Simulation summary

crystal & space group & method & electron density of states mass [m_e] & effective density of conduction states at 300 K [per cm³] & distance to the next conduction band [eV] & hole mass [m_e] & hole density of states mass [m_e] & effective density of valence states at 300 K [per cm³] \\
\hline
GaAlSe$_{3}$ & Cc, #9 & r2SCAN+rVV10 & 0.59 & 1.1e+19 & 0.57 & 1.2 & 3.0 & 1.3e+20 \\
C8H14N2O7S2 & P2/c & r2SCAN+rVV10 & 13 & 1.2e+21 & 0.00 & 15 & 12 & 1.1e+21 \\
Na2TmSbS4 & P2/m & r²SCAN & 0.70 & 1.5e+19 & 0.58 & 0.65 & 1.1 & 2.8e+19 \\
CsC$_{4}$O$_{3}$N$_{2}$H$_{4}$I & P$\bar{1}$, #2 & r²SCAN & 9.8 & 7.7e+20 & 0.08 & 3.3 & 6.7 & 4.4e+20 \\